r2SCAN+rVV10 on r2SCAN geometries gives cleavage through a sheet of Sc on Ir sites in the (111) plane of Ir [Fm-3m] (3.91 Sc per nm² or 1 per 4 primitive cells of the plane, neutral cell, cut between atomic planes 2.22 Å apart) (remark: not checked against measurements) a change in rigid work of separation per Sc atom relative to the pure crystal of -0.02 eV, a maximum traction under rigid separation (estimated at the r2SCAN peak-traction opening) of 42.7 GPa and a relative change in cohesive strength vs. the pure crystal (estimated at the r2SCAN peak-stress separation) of -5.2 %.